Simulation summary

B3ClLa2 (P-6m2), relaxed using the r2SCAN functional / HSE06 + Boltzmann transport with a constant mean free path (remark: not checked against measurements) / transverse orbital magnetoresistance Δρ/ρ (averaged over three axes, with field times mean free path at 100 T nm): 1.5 % / transverse orbital magnetoresistance Δρ/ρ (averaged over three axes, with field times mean free path at 1000 T nm): 56 % / longitudinal orbital magnetoresistance Δρ/ρ (averaged over three axes, with field times mean free path at 100 T nm): 0.61 % / longitudinal orbital magnetoresistance Δρ/ρ (averaged over three axes, with field times mean free path at 1000 T nm): 16 %
B1 LaSb, relaxed using the r2SCAN functional / r²SCAN+SOC + Boltzmann transport with a constant mean free path (remark: not checked against measurements; without dispersion, so weakly bound layers or chains may lie too far apart; its Fermi surface is small, so slight doping could change this greatly) / transverse orbital magnetoresistance Δρ/ρ (averaged over three axes, with field times mean free path at 100 T nm): 3.8 % / transverse orbital magnetoresistance Δρ/ρ (averaged over three axes, with field times mean free path at 1000 T nm): 170 % / longitudinal orbital magnetoresistance Δρ/ρ (averaged over three axes, with field times mean free path at 100 T nm): 0.14 % / longitudinal orbital magnetoresistance Δρ/ρ (averaged over three axes, with field times mean free path at 1000 T nm): 1.4 %
BaMg2Si2 (I4/mmm), relaxed using the r2SCAN functional / PBEsol + Boltzmann transport with a constant mean free path (remark: not checked against measurements) / transverse orbital magnetoresistance Δρ/ρ (averaged over three axes, with field times mean free path at 100 T nm): 3.3 % / transverse orbital magnetoresistance Δρ/ρ (averaged over three axes, with field times mean free path at 1000 T nm): 110 % / longitudinal orbital magnetoresistance Δρ/ρ (averaged over three axes, with field times mean free path at 100 T nm): 0.98 % / longitudinal orbital magnetoresistance Δρ/ρ (averaged over three axes, with field times mean free path at 1000 T nm): 13 %
Ge3PdSr (I4mm), relaxed using the r2SCAN functional / LAK + Boltzmann transport with a constant mean free path (remark: not checked against measurements) / transverse orbital magnetoresistance Δρ/ρ (averaged over three axes, with field times mean free path at 100 T nm): 1.5 % / transverse orbital magnetoresistance Δρ/ρ (averaged over three axes, with field times mean free path at 1000 T nm): 42 % / longitudinal orbital magnetoresistance Δρ/ρ (averaged over three axes, with field times mean free path at 100 T nm): 0.68 % / longitudinal orbital magnetoresistance Δρ/ρ (averaged over three axes, with field times mean free path at 1000 T nm): 14 %
As2Hf3 (Pnma), crystal structure from r²SCAN, cell edges b, c, a in order of increasing length / HSE06 + Boltzmann transport with a constant mean free path (remark: not checked against measurements) / transverse orbital magnetoresistance Δρ/ρ (averaged over three axes, with field times mean free path at 100 T nm): 2.5 % / transverse orbital magnetoresistance Δρ/ρ (averaged over three axes, with field times mean free path at 1000 T nm): 49 % / longitudinal orbital magnetoresistance Δρ/ρ (averaged over three axes, with field times mean free path at 100 T nm): 1.2 % / longitudinal orbital magnetoresistance Δρ/ρ (averaged over three axes, with field times mean free path at 1000 T nm): 18 %
NiP3 (Im-3), relaxed using the r2SCAN functional / HSE06 + Boltzmann transport with a constant mean free path (remark: not checked against measurements) / transverse orbital magnetoresistance Δρ/ρ (averaged over three axes, with field times mean free path at 100 T nm): 3.4 % / transverse orbital magnetoresistance Δρ/ρ (averaged over three axes, with field times mean free path at 1000 T nm): 76 % / longitudinal orbital magnetoresistance Δρ/ρ (averaged over three axes, with field times mean free path at 100 T nm): 1.3 % / longitudinal orbital magnetoresistance Δρ/ρ (averaged over three axes, with field times mean free path at 1000 T nm): 23 %
Au3LiSn4 (P63mc), relaxed using the r2SCAN functional / r²SCAN + Boltzmann transport with a constant mean free path (remark: not checked against measurements) / transverse orbital magnetoresistance Δρ/ρ (averaged over three axes, with field times mean free path at 100 T nm): 1.9 % / transverse orbital magnetoresistance Δρ/ρ (averaged over three axes, with field times mean free path at 1000 T nm): 43 % / longitudinal orbital magnetoresistance Δρ/ρ (averaged over three axes, with field times mean free path at 100 T nm): 0.63 % / longitudinal orbital magnetoresistance Δρ/ρ (averaged over three axes, with field times mean free path at 1000 T nm): 9.1 %
Ag2Y (I4/mmm), relaxed using the r2SCAN functional / r²SCAN+SOC + Boltzmann transport with a constant mean free path (remark: not checked against measurements) / transverse orbital magnetoresistance Δρ/ρ (averaged over three axes, with field times mean free path at 100 T nm): 0.60 % / transverse orbital magnetoresistance Δρ/ρ (averaged over three axes, with field times mean free path at 1000 T nm): 24 % / longitudinal orbital magnetoresistance Δρ/ρ (averaged over three axes, with field times mean free path at 100 T nm): 0.30 % / longitudinal orbital magnetoresistance Δρ/ρ (averaged over three axes, with field times mean free path at 1000 T nm): 14 %
Ni2P4Sr (Fddd), structure optimized with r2SCAN, axes chosen so that c > b > a / PBEsol + Boltzmann transport with a constant mean free path (remark: not checked against measurements) / transverse orbital magnetoresistance Δρ/ρ (averaged over three axes, with field times mean free path at 100 T nm): 2.1 % / transverse orbital magnetoresistance Δρ/ρ (averaged over three axes, with field times mean free path at 1000 T nm): 57 % / longitudinal orbital magnetoresistance Δρ/ρ (averaged over three axes, with field times mean free path at 100 T nm): 0.73 % / longitudinal orbital magnetoresistance Δρ/ρ (averaged over three axes, with field times mean free path at 1000 T nm): 17 %
GeHfRu (P-62m), relaxed using the r2SCAN functional / r²SCAN+SOC + Boltzmann transport with a constant mean free path (remark: not checked against measurements) / transverse orbital magnetoresistance Δρ/ρ (averaged over three axes, with field times mean free path at 100 T nm): 1.1 % / transverse orbital magnetoresistance Δρ/ρ (averaged over three axes, with field times mean free path at 1000 T nm): 50 % / longitudinal orbital magnetoresistance Δρ/ρ (averaged over three axes, with field times mean free path at 100 T nm): 0.41 % / longitudinal orbital magnetoresistance Δρ/ρ (averaged over three axes, with field times mean free path at 1000 T nm): 11 %
Cr3Si-type HgZr3, relaxed using the r2SCAN functional / r²SCAN + Boltzmann transport with a constant mean free path (remark: not checked against measurements) / transverse orbital magnetoresistance Δρ/ρ (averaged over three axes, with field times mean free path at 100 T nm): 2.0 % / transverse orbital magnetoresistance Δρ/ρ (averaged over three axes, with field times mean free path at 1000 T nm): 46 % / longitudinal orbital magnetoresistance Δρ/ρ (averaged over three axes, with field times mean free path at 100 T nm): 1.1 % / longitudinal orbital magnetoresistance Δρ/ρ (averaged over three axes, with field times mean free path at 1000 T nm): 23 %
CaAu (Cmcm), r2SCAN structure, axes a < c < b / LAK + Boltzmann transport with a constant mean free path (remark: not checked against measurements) / transverse orbital magnetoresistance Δρ/ρ (averaged over three axes, with field times mean free path at 100 T nm): 1.1 % / transverse orbital magnetoresistance Δρ/ρ (averaged over three axes, with field times mean free path at 1000 T nm): 36 % / longitudinal orbital magnetoresistance Δρ/ρ (averaged over three axes, with field times mean free path at 100 T nm): 0.47 % / longitudinal orbital magnetoresistance Δρ/ρ (averaged over three axes, with field times mean free path at 1000 T nm): 14 %